Calculated properties

[DFT-HSE06] Ba2GeO4 in I4/mmm, tetragonal: volume = 14.8 Å³/atom
[MN15-L] AgIn2PSe2 in I-4m2, tetragonal: hole mass (harmonic mean over directions) = 0.188 m_e
[LAK] NbW3 in P4/mmm: density of states within about 0.2 eV of the Fermi level = 0.336 states/eV per atom, mean Fermi velocity = 7.680 10⁵ m/s
[DD-r2SCANH] In4Se3S in R3m, +2% biaxial strain in the (0001) plane, other dimensions held: theoretical band gap = 1.27 eV